With PBEsol on HSE06 geometries, we obtain for substitutional Ta on the Al site (Ta_Al) in AlN (charge -1, spin 3/2, about Cs symmetry, nucleus: Al with 4 N at 1.85 to 1.91 Å, 3.34 Å from the atom with the most spin) (remark: sensitive to the k-mesh; the isotropic part lacks core polarization) an a_iso(²⁷Al) of 12.6 MHz and an axial part b of the aluminum-27 hyperfine interaction (A∥ = A_iso + 2b) of 0.61 MHz.